DFT results

Task: estimate the GAM result for C$_3$H$_5$N$_9$ (No. 2) (external pressure of 3 GPa) (remark: doubtful).
Answer: directionally averaged hole effective mass (harmonic mean) 4.741 m_0

Task: estimate the r²SCAN+rVV10 result for Ge1 Se6 Sn2 (No. 148).
Answer: volume 25.2 Å³ per atom

Task: estimate the r2SCAN result for Bi2 S4 Sr1 (No. 63).
Answer: E$_{form}$ -1.01 eV per atom

Task: estimate the HISS result for Y2Mn2Ga2B (C2/m) (remark: doubtful: it relaxed to a cell whose proportions differ from the given one's by over 8%).
Answer: computed E$_g$ 0.00 eV

Task: estimate the r²SCAN+D3(BJ) result for C$_6$H$_2$F$_4$ (No. 14) (external pressure of 2 GPa) (remark: without LO-TO splitting).
Answer: highest optical phonon frequency at Γ 3265 1/cm

Q: What does r²SCAN+D3(BJ) give for Se2 Si1 (No. 122)?
A: The shear modulus (VRH average) is 18.50 GPa, the VRH Young's modulus is 45.50 GPa, the C$_{11}$ is 53.78 GPa, the C$_{12}$ is -0.50 GPa and the C$_{13}$ is 28.29 GPa.

Task: estimate the PET-MAD-S 1.6 (machine-learned potential) result for Br2 Pb3 Te2 (No. 12) ((001)-plane biaxial strain: +0.75%).
Answer: volume 39.2 Å³ per atom

Task: estimate the TM result for LaTiSbO6 (P312).
Answer: computed minimum direct band gap 3.204 eV